formula, space group, system, theory, remark, result
polar Pca2₁ phase of HfO2 with 12.5 cat.% Ce, -, "clamped to the polar phase's (001) plane at +2% biaxial strain, in its own lowest orientation, one quasi-random Hf28Ce4O64 cell", DFT (PBEsol), not checked against measurements, energy relative to the polar orthorhombic Pca2_1 film -12.6 meV per formula unit
bare (0001) β-Si3N4, -, "Si atom (bonded to H and 3 C) of intact adsorbed SiHMe3, coverage 0.67 per nm²", PBEsol ΔSCF on r2SCAN+rVV10 geometries, "not checked against measurements; the surface is metastable, as it has a lower form; at best metastable, as a reacted form is lower", core-level Si 2p3/2 binding-energy shift (relative to Si bonded to H and 3 C in gaseous SiHMe3) 0.80 eV
Si–N bond cleavage by H3PO4 together with H3O⁺ in the silicon nitride cluster model Si(NH2)(OH)2-NHSiH3 in aqueous solution, -, "3 further explicit waters, etchant at 1 mol/L, its parts already together, associative path", ωB97M-V/SMD//B3LYP-D4, "this method missed its lab check; probably overstates the barrier, as another protonated group would leave first; ωB97M-V's Si-N barriers are far below those from measured etch rates", in vacuo electronic energy contribution to the free energy of activation at 25 °C 122.1 kJ/mol; contribution of implicit solvation to the free energy of activation at 25 °C -98.1 kJ/mol; ΔZPVE term in ΔG‡ (25 °C) -7.5 kJ/mol; thermal enthalpy correction to ΔG‡ (excluding ZPE) at 25 °C -0.8 kJ/mol; entropic barrier −TΔS‡ at 25 °C 2.0 kJ/mol
reaction Ni(tmeda)Cl2* → NiCl2* + tmeda* on Ni/Si-terminated NiSi(111) precovered with 5.2 Cl per nm², -, "1.54 nm² cell, tmeda: tetramethylethylenediamine", RPBE//rev-vdW-DF2, "the layer rearranges into a higher form than its reference, and a lower one may exist; the search may have missed a lower arrangement of the layer; the path may rise further; any barrier to entering the layer is left out; only an estimate, as no saddle converged; may be bound too weakly, as this method favours another spin", "transition-state level on the energy profile, with the gas-phase reactant as zero 1.55 eV"
the aqueous cleavage of the Ti-O bond of TiF3-OSi(OH)3 (a cluster model of a silicate of Ti) by F⁻, -, "3 further explicit waters, etchant at 1 mol/L, a path on which the metal first binds the new group", PBE0-D3(BJ)/SMD//B3LYP-D4, "this method missed its lab check; includes the metal's uptake of water; the metal may hold too few waters; forms with a further bridge, which can be much lower, were left out", "ΔG of the reactant complex vs. separated reactants (25 °C) -48.6 kJ/mol; G(TS1) − ΣG(isolated reactants) at 25 °C (Ti–F bond formation and 2 H transfers) -10.5 kJ/mol; G_rel of the intermediate after coordination of a new non-water ligand to the metal and before bond cleavage (25 °C, reference: separated reactants) -46.8 kJ/mol; G(product complex) − G(separated reactants) at 25 °C -51.0 kJ/mol"
monoclinic ZrO2, P21/c, "C on O's site next to Ca on Zr's site, in its lowest form at each charge", DD-r2SCAN, not checked against measurements, "defect relaxation volume in charge state +4 at E_F = E_VBM 15.8 Å^3; relaxation volume in charge state +4 with the Fermi level at the conduction band minimum 17.1 Å^3; gradient of formation energy against tensile biaxial strain, (001) plane, charge +4, p-type limit (E_F at VBM) -180 meV/%; strain coefficient of the formation energy for uniaxial stress along [100], tension positive, charge state q = +4, E_F = VBM -68 meV/%"
"(001) face of monoclinic HfO2, reconstructed while bare and then modified by replacing O with 2 Cl at 5.7 per nm²", -, "recoil ejection of HfCl4 from the surface, kick along the outward normal to the group HfCl4 as a whole with ligands that it shared with its neighbours, which has 1 Hf-O and 2 Cl-Hf bonds to the surface and whose Hf lies 1.98 Å below the highest atom, 1.06 nm² cell at 0 K, one trajectory after a recoil of 3.703 eV", r2SCAN molecular dynamics, "may be off, as the trajectory didn't conserve energy well", kinetic energy of the HfCl4 centre-of-mass motion normal to the surface after 497.03 fs 0.49 eV; kinetic energy of the HfCl4 centre-of-mass motion normal to the surface after 590.02 fs 0.46 eV
substitutional Ga on the Si site near the interface of SiO2 on the polar faces of GaN, -, "3.5 Å into the amorphous SiO2 from interface 1, the Ga face, (0001), of GaN against SiO2, at a site bonded to 4 O", hybrid DFT (HSE06), one site in one model, "M_tot (spin) for charge state 0 1 μB; closest-neighbor bond length of the Ga atom, to O, charge state 0 1.776 Å; partial charge of the gallium atom from intrinsic atomic orbitals, charge state 0 1.23 e; peak single-atom spin from Hirshfeld population analysis, on O, in the 0 charge state 0.73 μB"